{"formula": "dissociative electron ionisation of an isolated GaHFCl molecule giving neutral GaHF, Cl⁺ and 2 outgoing electrons", "xc": "PBE0-D3(BJ)//ωB97X-D3(BJ)", "remark": "not checked against measurements", "thermochemical threshold at 0 K [eV]": 17.25}
{"formula": "gas-phase ion-pair dissociation e⁻ + WFCl2 → WCl2⁺ + F⁻ + e⁻", "xc": "B2GP-PLYP-D3(BJ)//ωB97X-D3(BJ)", "remark": "not checked against measurements", "thermochemical threshold at 0 K [eV]": 10.32}
{"formula": "dissociative attachment process e + AlClI → Cl⁻ + AlI in the gas phase", "xc": "CCSD(T)//ωB97X-D3(BJ)", "remark": "not checked against measurements", "thermochemical threshold at 0 K [eV]": -0.49}
{"formula": "gas-phase dissociative electron attachment e⁻ + Rh(allyl)(CO)2 → Rh(CO)2 + allyl⁻", "xc": "B2GP-PLYP-D3(BJ)//ωB97X-D3(BJ)", "remark": "not checked against measurements", "thermochemical threshold at 0 K [eV]": 3.04}